Simulation summary

H at the (114)[1-10] Σ9 STGB of fcc Ir, solute coverage 0.8 atoms/nm² by DFT (PBEsol) (remark: the same calculation in r2SCAN missed its lab check; a lower structure may exist) => segregation energy from its most stable site in bulk Ir (negative if bound) (most stable site) -0.76 eV